At the HSEsol level, S-site O in a sheet of SnS2 (1-in-24 replacement) shows an electron affinity of 5.04 eV.
At the hybrid DFT (HSE06) level, orthorhombic SrSi6 (Cmcm) shows a density of states within about 0.4 eV of the Fermi level of 0.234 states/eV per atom.
At the rev-vdW-DF2 level, Li2TlAsS4 (I-42m) (remark: doubtful) shows a hole mass (harmonic mean over directions) of 0.528 m_e.
According to BEEF-vdW, trigonal KNaCu2Te2 (P-3m1) has a computed widest gap near the Fermi level of 0.583 eV and a computed gap between filled and empty levels of 0.583 eV.
According to DFT (r2SCAN), N-site Se in trigonal Y2CN2O2 (P-3m1) (1-in-18 replacement) has a net spin moment of the cell of 1 μB and a largest spin moment on one atom of 0.189 μB.
According to DFT-PBEsol, tetragonal Sc4ZrCu5 (P4/mmm) has a computed band gap of 0.00 eV.
At the hybrid DFT (HSE06) level, Ti-site Fe in tetragonal Ti2Rh (I4/mmm) (1-in-18 replacement) (remark: doubtful) shows a substitution energy of 1.21 eV.
According to DFT-PBEsol, tetragonal Nb4Si3 (I4/mmm) has a density of states within about 0.4 eV of the Fermi level of 0.529 states/eV per atom.